DFT results

Formula  Symmetry  Case  Method  Remark  Result
TaFePt14  P4/mmm  neutral N interstitial, 32-atom cell  HSE  -  net spin magnetization integrated over the cell 13.36 μ_B; maximum local spin moment 3.849 μ_B
Co1 Rh2 Se6  C2/m  (110) surface plane, 3.6 Å thick  HSE  -  electron work function 4.89 eV
Hf2ZrTiO2  C2/m  -  r²SCAN  -  formation energy -1.91 eV atom⁻¹
Nb3N2  R-3c  -  GGA-PBEsol  -  lowest optical phonon frequency at Γ (imaginary shown as negative) 170.8 cm^-1
Al1 Zr4  I4/m  (110) surface plane, 19.8 Å thick  GGA-PBEsol  -  density of states within about 0.2 eV of the Fermi energy 1.317 states/eV per atom
Cd4 Se3 Te1  Pm  neutral H in an interstitial position, 32-atom supercell, elemental reference states  r²SCAN+D3(BJ)  -  formation energy E_f 2.14 eV
Ag1 Cu2 Mg3  P4/mmm  -  HSE  -  calculated band gap Eg 0.00 eV
Z-phase NbCrN  -  neutral N-on-Cr antisite defect, calculated in a cell of 24 atoms  r²SCAN  -  greatest distance moved by any host atom 0.190 Å
Au1 Sb4 Sn5  I4/mmm  neutral Sn-on-Sb antisite defect (site 1 of 2), 30-atom supercell, elemental reference states  GGA-PBEsol  -  formation energy E_f 0.03 eV
Ge1 Mn2  P-62m  -  GGA-PBEsol  -  net spin moment 1.85 μB per atom
Ta4GaTe4Se4  F-43m  Al substituting for Ga, 1 in 4  GGA-PBEsol  -  substitution energy -0.14 eV
SnO (stannous oxide)  Pca21  sheet, number of layers: 1  HISS  -  conduction-band effective mass 0.65 mₑ
C3 Nb2 V1 W1  R3m  -  r²SCAN  -  lattice parameter a 3.089 Å; lattice constant c 29.53 Å; density 9.325 g/cc; mean nearest-neighbor separation 2.127 Å; shortest interatomic distance 2.021 Å
Al2 As1 Ga4 P5  P3m1  neutral Ga vacancy (site 2 of 4), 36-atom supercell, elemental reference states  SevenNet-0 (machine-learned potential)  -  formation energy E_f 3.06 eV
Cu2 Ni1 Ru1  R3m  (11-20) surface plane, 5.1 Å thick  HSE  doubtful: the cells may be in different spin or electronic states, so their differences needn't come from the stated change  electron work function 4.27 eV
L12 AuCu3  Pm-3m  (311) surface plane, 5.6 Å thick  HSE  -  electron work function 4.56 eV
InAl2As3  Pmn21  (100) surface, 8.2 Å film  MS0  -  electron affinity 3.93 eV
AlVO4  Cmcm  (110) surface, 9.1 Å film  HSE03  -  electron affinity 6.17 eV
Co1 Si1 Ti1  P-62m  Mg dopant on a Ti site, 11.1% Mg doping  BEEF-vdW  -  reflectance at 589 nm 55.01 %; index of refraction n for 589 nm light 3.388; extinction coefficient k at 589 nm 3.297; index of refraction n for 193 nm light 1.836; extinction coefficient k at 193 nm 1.996
Ga2 La1 Pd1 Zn1  I-4m2  (100) surface plane, 4.3 Å thick  HSE12s  -  calculated band gap Eg 0.00 eV
orthorhombic perovskite calcium zirconium oxide  -  (001) surface plane, 11.1 Å thick  MS1  -  ionization potential 5.95 eV
O1 Sb2 Sr2 Zn2  P63/mmc  neutral Sr vacancy (3-fold site), 42-atom supercell, elemental reference states  PBEsol+D3  doubtful: it includes the strain energy of another functional's geometry  formation energy E_f 5.49 eV
BaWO4 (barium tungstate)  P21/m  Se dopant on an O site (site 2 of 3), 1 out of 16  HSE  doubtful: it includes the strain energy of another functional's geometry  substitution energy 3.14 eV
Cr1 Pt1  P4/mmm  -  GGA-PBEsol  -  lattice parameter a 2.631 Å; lattice constant c 3.801 Å; density 15.60 g/cc; mean nearest-neighbor separation 2.631 Å; avg. distance from Cr to its 12 NNs 2.650 Å